With r2SCAN meta-GGA, we obtain for interstitial-type O defect near the boundary of non-crystalline Al₂O₃ on non-crystalline InGa₃Zn₂O₈ (1.9 Å into the amorphous InGa3Zn2O8 from interface 1, bonded to 2 Ga + 1 Zn at charge +1, bonded to 1 Ga + 1 In + 1 Zn at charge -2) (remark: one site in one model; shallow levels aren't counted; includes a wider rearrangement of the stack; the defect moves or rebonds away from this site) a most stable defect charge state with the Fermi energy at the amorphous InGa₃Zn₂O₈ valence-band edge of 1 e and a stable charge state at the CBM of amorphous InGa₃Zn₂O₈ of -2 e.
With HISS, we obtain for C_O + H near the interface of amorphous HfO₂ on amorphous InGa₃Zn₂O₈ (a-InGa₃Zn₂O₈ side of interface 2, d = 6.8 Å) (remark: one site in one model; shallow levels aren't counted; the passivant doesn't stay bonded at the defect; includes a wider rearrangement of the stack) a most stable defect charge state with the Fermi energy at the amorphous InGa₃Zn₂O₈ valence-band edge of 7 e and a stable charge state at the CBM of amorphous InGa₃Zn₂O₈ of -1 e.